DFT results

When Sn2C3 in R-3m is calculated with LDA, the average DOS within approximately ±0.2 eV of the Fermi level is 0.244 states/eV per atom.
We ran PBEsol on FeCo2NiB2 in Fmm2 ((100) biaxial strain, ε = -2%) and found that its average DOS within approximately ±0.2 eV of the Fermi level is 0.970 states/eV per atom, its spin polarisation near the Fermi level is -48.51 %, its maximum local spin moment is 1.757 μ_B, its total energy per atom referenced to zero strain is 9.765 meV atom⁻¹ and its average in-plane stress (tensile positive) is -9.306 GPa.
We ran PBE on ZrNb3C4 in R-3m ((0001) biaxial strain, ε = -1.5%) and found that its average DOS within approximately ±0.2 eV of the Fermi level is 0.326 states/eV per atom, its total energy per atom referenced to zero strain is 9.713 meV atom⁻¹ and its average in-plane stress (tensile positive) is -8.864 GPa.
We ran revTPSS on NbReS2Se2 in R3m (+2% biaxial strain in the (0001) plane) (remark: doubtful: the average over energy may be far from the value at the Fermi level itself, and can even change the other way) and found that its average DOS within approximately ±0.2 eV of the Fermi level is 0.644 states/eV per atom.
When ordered In0.2Al0.8 in I4/mmm is calculated with vdW-DF-cx, the average DOS within approximately ±0.2 eV of the Fermi level is 0.430 states/eV per atom.
When CaCuSnO4 in I4mm is calculated with PBE, the average DOS within approximately ±0.2 eV of the Fermi level is 0.120 states/eV per atom.
We ran PBEsol on Co3Cu in P-3m1 and found that its average DOS within approximately ±0.2 eV of the Fermi level is 0.771 states/eV per atom, its spin polarisation near the Fermi level is -57.07 % and its maximum local spin moment is 1.565 μ_B.
We ran r2SCAN on a 2D slab of HfNbSe4 (lattice fixed to that of HfVSe4) and found that its average DOS within approximately ±0.2 eV of the Fermi level is 0.369 states/eV per atom.
We ran rev-vdW-DF2 on PbZrNAs in P3m1 (lattice fixed to that of PbVNAs) and found that its average DOS within approximately ±0.2 eV of the Fermi level is 0.379 states/eV per atom and its average electron speed at the Fermi level is 7.322 10⁵ m/s.
When a sheet of SbVSe4 (+0.8% uniaxial strain in its plane, at right angles to a shortest lattice vector) is calculated with LDA, the average DOS within approximately ±0.2 eV of the Fermi level is 0.487 states/eV per atom, the maximum local spin moment is 0.000 μ_B, the total energy per atom referenced to zero strain is 0.719 meV atom⁻¹ and the σ_2D (uniaxial, tensile positive) is 0.445 N/m.
When YMn2Ge2C in P4/mmm ([100]–[001] shear strain: +2.25%) is calculated with PBE, the average DOS within approximately ±0.2 eV of the Fermi level is 0.636 states/eV per atom, the spin polarisation near the Fermi level is -22.10 %, the maximum local spin moment is 0.632 μ_B, the total energy per atom referenced to zero strain is 1.758 meV atom⁻¹ and the tangential stress is 1.782 GPa.
We ran PBE on delta′-Ti2N in I41/amd (+1% biaxial strain in the (100) plane) and found that its average DOS within approximately ±0.2 eV of the Fermi level is 0.408 states/eV per atom.
We ran PBEsol+SOC on Ni3Sb in P63/mmc (+1.5% biaxial (0001) strain at constant perpendicular cell length) and found that its average DOS within approximately ±0.2 eV of the Fermi level is 0.835 states/eV per atom.
When Zr3Ag3Zn2 in Pmm2 (lattice fixed to that of Zr3Ag3Hg2) is calculated with PBEsol, the average DOS within approximately ±0.2 eV of the Fermi level is 0.631 states/eV per atom.
We ran PBEsol on ScAuGa in P63mc ((0001) biaxial strain, ε = +1.6%) and found that its average DOS within approximately ±0.2 eV of the Fermi level is 0.696 states/eV per atom.
We ran vdW-DF on PtCoO2 in R-3m (remark: doubtful) and found that its average DOS within approximately ±0.2 eV of the Fermi level is 0.175 states/eV per atom and its average electron speed at the Fermi level is 5.812 10⁵ m/s.